DFT results

Formula & System & Method & Remark & Ferroelectric switching barrier [meV per formula unit] \\
\hline
polar orthorhombic (Pca21) HfO2 with Y on 3.12% of the cation sites and Ta on 3.12% of the cation sites & stress-free, one quasi-random Hf30YTaO64 cell, uniform polarization reversal with the polar and spacer layers swapping roles & DFT (LDA) & not checked against measurements; another path to the same state is lower & 128.8 \\